formula	space group	functional	formation energy from the elements [eV per atom]
NaIn	Fd-3m	DFT (r2SCAN)	-0.25
F3Fe2O	Pmn21, #31	r²SCAN+U	-2.29
F6NaRu	R-3, #148	DFT (r2SCAN)	-2.33
LuO14P5	C2/c, #15	DFT (r2SCAN)	-2.52
Ir3NiZn4	I4/mmm, #139	DFT (r2SCAN)	-0.21
Ba6Co5O24Si6Zn	P1, #1	r²SCAN+U	-2.76
Sc4N2Te3	Pnma	DFT (r2SCAN)	-1.66
Au2Ba3In7	R-3m, #166	DFT (r2SCAN)	-0.56
AgF6Ni2	P42/mnm, #136	r²SCAN+U	-1.94
AlAs2CuNa2	Ibam, #72	DFT (r2SCAN)	-0.55
CsHI6	P-1, #2	r²SCAN+rVV10	-0.42
CuGa3K2Se6	C2/c, #15	r²SCAN+rVV10	-0.94
Ag2PbMgCl6	R3	r²SCAN+rVV10	-1.33
AmPo2Rb	R-3m, #166	r²SCAN+rVV10	-1.18
Nb2Sc	I4/mmm, #139	DFT (r2SCAN)	0.11
FeNiRh2	I-4m2, #119	DFT (r2SCAN)	-0.07